First-principles data

Compound, System, Method, Remark, ε(0/2+) − Ev [eV], Ec − ε(0/2+) [eV]
alpha-AgI3O8, "V_O, 4c lattice site at (0.08, 0.25, 0.41) in reduced coordinates", r²SCAN with HSE06 band edges, further charges may be stable, 1.21, 2.52